Computed values

4H-BaMnO3, temp. 600 K by r²SCAN+U => frequency ω at which the normalized cumulative κL of 100 nm grains reaches 50% 86 cm⁻¹, frequency ω at which the normalized cumulative κL of 100 nm grains reaches 90% 340 cm⁻¹
CaMg6VO8 in P4/mmm by r²SCAN+U => average on-site force constant of Ca 296 N/m, average on-site force constant of Mg 161 N/m, average on-site force constant of V 241 N/m, average on-site force constant of O 183 N/m